Computed values

According to r²SCAN, a Ga atom (bonded to 4 O; 3.95 Å from the defect) at an O vacancy (charge 0; the missing O was bonded to 3 In and 1 Zn; nearest metals Zn at 1.6 Å, In at 2.0 Å, In at 2.3 Å, In at 2.5 Å and Zn at 3.0 Å) in amorphous InGaZnO4 (a-InGaZnO4) (remark: such values missed their lab check; a learned potential made the glass) has a ⁷¹Ga quadrupolar coupling constant C_Q of 11.9 MHz and an EFG asymmetry parameter η of 0.43.
At the r²SCAN level, a Ga atom (bonded to 4 O at 1.85 to 1.90 Å) (the lower in coupling of 2 such) in amorphous Ga2O3 (defect-free, quenched sample 2) (remark: such values missed their lab check; a learned potential made the glass) shows a ⁷¹Ga quadrupolar coupling constant C_Q of 15.6 MHz and an EFG asymmetry parameter η of 0.38.